DFT results

Within HSE06 + one-dimensional multiphonon theory, an aluminum substitutional neighboring an aluminum substitutional in diamond cubic Si (net spin moment: 0 μB for charge 0, 1 μB for charge -1) (remark: from an extrapolated curve; such values missed their lab check badly, and real capture can be far faster) is found to have a σ_n (direct multiphonon, 300 K, q = 0) of 2.8e-17 cm², a σ_n (direct multiphonon, 150 K, q = 0) of 1.1e-17 cm², a σ_n (direct multiphonon, 450 K, q = 0) of 4.3e-17 cm², a C_n (300 K, direct multiphonon capture, defect charge q = 0 before capture) of 5.9e-10 cm³/s, an E_a of the electron capture cross section around 300 K, defect initially in charge state 0 of 0.03 eV and a σ_p (direct multiphonon, 300 K, q = -1) of 1.3e-14 cm².

Within HISS + one-dimensional multiphonon theory with HSE06 coupling, a substitutional molybdenum impurity at the indium site neighboring hydrogen at an interstitial site in bixbyite In2O3 (at the In site with 6 O neighbors (average distance 2.19 Å), spin moment 1 μB in the +3 charge state and 2 μB in the +2 charge state) (remark: the pair isn't bound at some charges; such values missed their lab check badly, and real capture can be far faster) is found to have a σ_n (direct multiphonon, 300 K, q = +3) of 1.1e-13 cm².

Within HISS + one-dimensional multiphonon theory with HSE06 coupling, a substitutional beryllium impurity at the silicon site neighboring a substitutional titanium impurity at the silicon site in 4H-SiC (Si(h) and Si(k) sites, total magnetization 1 μ_B (q = -1) and 0 μ_B (q = -2)) (remark: the carrier changes its orbital on the way; from an extrapolated curve; other routes probably dominate; near or past the s-wave limit, so it only shows fast capture; such values missed their lab check badly, and real capture can be far faster) is found to have a σ_p (direct multiphonon, 300 K, q = -2) of 7.4e-14 cm².

The gallium vacancy neighboring hydrogen at an interstitial site in β-Ga2O3 (at the Ga site with 4 O neighbors (average distance 1.84 Å), spin moment 1 μB in the -1 charge state and 0 μB in the -2 charge state, with the -1 charge state in a metastable structure) was studied in DD-r2SCAN + one-dimensional multiphonon theory with HSE06 coupling (remark: such values missed their lab check badly, and real capture can be far faster), where its σ_n (direct multiphonon, 300 K, q = -1) equals 1.8e-22 cm².

Within HISS + one-dimensional multiphonon theory with HSE06 coupling, O on As's site in zinc-blende GaAs (space group F-43m) (net spin 0 μB at charge +1 and 1 μB at charge 0) (remark: one charge is never the lowest (negative U); such values missed their lab check badly, and real capture can be far faster) is found to have a σ_p (direct multiphonon, 300 K, q = 0) of 8.9e-20 cm².

A substitutional carbon impurity at the silicon site neighboring a substitutional carbon impurity at the silicon site in beta-Si3N4 (space group P6_3/m, #176) (overall spin moment 1 μB when the defect charge is +1, 0 μB when it is 0, metastable arrangement when it is +1) was studied in DD-r2SCAN + one-dimensional multiphonon theory with HSE06 coupling (remark: the pair isn't bound at some charges; from an extrapolated curve; such values missed their lab check badly, and real capture can be far faster), where its σ_p (direct multiphonon, 300 K, q = 0) equals 9.6e-15 cm².

Within DD-r2SCAN + one-dimensional multiphonon theory with HSE06 coupling, an arsenic substitutional neighboring a bismuth substitutional in Ge-I (net spin moment: 0 μB for charge +2, 1 μB for charge +1) (remark: one charge is never the lowest (negative U); the pair isn't bound at some charges; other routes probably dominate; such values missed their lab check badly, and real capture can be far faster) is found to have a σ_p (direct multiphonon, 300 K, q = +1) of 8.8e-18 cm².

Within HSE06 + one-dimensional multiphonon theory, a substitutional phosphorus impurity at the silicon site neighboring hydrogen at an interstitial site in alpha-quartz SiO2 (overall spin moment 1 μB when the defect charge is +1, 0 μB when it is 0, metastable arrangement when it is 0) (remark: it has rearranged away from the named sites; one charge is never the lowest (negative U); one vibration describes it poorly; depends on where the coupling is taken; such values missed their lab check badly, and real capture can be far faster) is found to have a σ_p (direct multiphonon, 300 K, q = 0) of 7.2e-18 cm², a σ_p (direct multiphonon, 150 K, q = 0) of 9.2e-18 cm², a σ_p (direct multiphonon, 450 K, q = 0) of 7.6e-18 cm², a direct multiphonon hole capture coefficient at 300 K for the defect in charge state 0 of 4.1e-11 cm³/s and a thermal activation energy of σ_p near 300 K, hole capture by the defect in charge state 0 of 0.00 eV.

A substitutional nitrogen impurity at the oxygen site in polar orthorhombic HfO2 (space group Pca2_1, #29) (at the O site with 3 Hf neighbors (average distance 2.10 Å), spin moment 0 μB in the +3 charge state and 1 μB in the +2 charge state) was studied in HSE06 + one-dimensional multiphonon theory (remark: it has rearranged away from the named sites; a lower electronic state was found; the carrier changes its orbital on the way; one vibration describes it poorly; such values missed their lab check badly, and real capture can be far faster), where its σ_p (direct multiphonon, 300 K, q = +2) equals 8.8e-21 cm², its σ_p (direct multiphonon, 150 K, q = +2) equals 1.1e-23 cm², its σ_p (direct multiphonon, 450 K, q = +2) equals 1.9e-19 cm², its direct multiphonon hole capture coefficient at 300 K for the defect in charge state +2 equals 5.5e-14 cm³/s and its thermal activation energy of σ_p near 300 K, hole capture by the defect in charge state +2 equals 0.22 eV.

The boron vacancy in h-BN (net spin moment: 1 μB for charge 0, 2 μB for charge -1) was studied in HISS + one-dimensional multiphonon theory with HSE06 coupling (remark: may be a broken-symmetry spin state; other routes probably dominate; such values missed their lab check badly, and real capture can be far faster), where its σ_p (direct multiphonon, 300 K, q = -1) equals 3.3e-24 cm².

Within DD-r2SCAN + one-dimensional multiphonon theory with HSE06 coupling, a substitutional aluminum impurity at the zinc site neighboring the zinc vacancy in InGaZnO4 (space group P2/m, #10) (cation-ordered structure, total magnetic moment 1 μB for q = 0 and 0 μB for q = -1) (remark: one charge is never the lowest (negative U); the carrier changes its orbital on the way; from an extrapolated curve; near or past the s-wave limit, so it only shows fast capture; such values missed their lab check badly, and real capture can be far faster) is found to have a σ_p (direct multiphonon, 300 K, q = -1) of 8.1e-14 cm².

A substitutional osmium impurity at the tin site in cassiterite (SnO2) (net spin moment: 1 μB for charge +3, 0 μB for charge +2) was studied in HISS + one-dimensional multiphonon theory with HSE06 coupling (remark: the repulsion is overstated; such values missed their lab check badly, and real capture can be far faster), where its σ_p (direct multiphonon, 300 K, q = +2) equals 6.2e-24 cm².